DFT results

bare a-InGaZnO4, O atom (in HO2; bonded to H and O, and to Zn of the surface) of reacted H2O2 (split into HO2 (on Zn) and H (on O)), surface coverage 0.86 nm⁻²
functional: r²SCAN on r²SCAN+rVV10 geometries
remark: one small patch, and a learned potential made the glass; other products may be lower; less sure, as electrons probably drifted into a level that the hole pulls down
Bader charge on O in the core-hole state, including the charge of the hole: -0.51 e
Bader electron gain ΔN of the adsorbate in response to core ionization (overestimates the transferred charge): 0.32

bare MgO(100), O atom (bonded to H and C, and to Mg of the surface; donating an H bond to O) of intact adsorbed acetylacetone (enol), coverage 0.71 per nm²
functional: r²SCAN on r²SCAN+rVV10 geometries
remark: at best metastable, as a reacted form is lower
net Bader charge of the oxygen atom in the ground state: -1.27 e

α-cristobalite SiO2(101) with 4.9 single silanols per nm², O atom (in H3HfO3; bonded to H and Hf; accepting an H bond from O; one of 3 alike) of the adsorbed product of the step O-HfCl(OH)2* + H2O → O-Hf(OH)3* + HCl (earlier: HfCl4 binds at O-H and loses Cl as HCl, then H2O replaces the grafted group's Cl with OH, releasing HCl (twice)), coverage 0.61 per nm²
functional: r²SCAN on r²SCAN+rVV10 geometries
remark: the product may have lower forms
net Bader charge of the oxygen atom in the ground state: -1.31 e
Bader charge on O in the core-hole state, including the charge of the hole: -0.93 e
Bader electron gain ΔN of the adsorbate in response to core ionization (overestimates the transferred charge): 0.16
range (max − min) of O 1s shifts over like atoms in the initial-state approximation: 0.15 eV

wurtzite BeO, interstitial H atom, charge +1, atom: O with 1 H at 0.96 Å and 3 Be at 1.68 Å, 1.0 Å from the defect
functional: r²SCAN
net Bader charge on O in the ground state: -1.54 e
Bader charge difference Δq of O (defective minus pristine crystal): 0.18 e